Computed values

| crystal | symmetry | case | theory | surface energy [J/m²] |
|---|---|---|---|---|
| In₁₀CdCo₅ | Pm | (011) surface plane | r2SCAN meta-GGA | 0.80 |